With r2SCAN, we obtain for the (114) face of Li₃CuAg₄ [I4/mmm] a work function of 3.65 eV.
With r2SCAN+rVV10, we obtain for the (001) face of Nb₂Se [P4/nmm] a work function of 4.06 eV.